First-principles data

crystal  system  theory  remark  segregation energy from the ninth atomic layer to the top atomic layer (a covered site) (negative if favourable) [eV]  segregation energy from the ninth atomic layer to the top atomic layer (a threefold site next to one anion) (negative if favourable) [eV]  segregation energy from the ninth to the third atomic layer (negative if favorable) [eV]  E_seg (atomic layer 9 → 5, negative = favorable) [eV]  ΔE_seg, 9th → 7th atomic layer (< 0 if favourable) [eV]
H-covered GaP(001)-2×2  neutral Si atom on P's site, one H on each dimer, 1.18 nm² cell  RPBE//r2SCAN+rVV10  r2SCAN+rVV10 missed its lab check  -0.97  -0.39  -0.52  -0.04  -0.07